{"compound": "HgZn5S4Te2", "space_group": "R3, no. 146", "system": "applied [11-20]–[0001] shear of +4.5%", "method": "r2SCAN", "theoretical smallest direct gap [eV]": 0.962}
{"compound": "Ca2AuGa3", "space_group": "Cm, no. 8", "method": "PET-OMat-S (machine-learned potential)", "volume [Å³ per atom]": 22}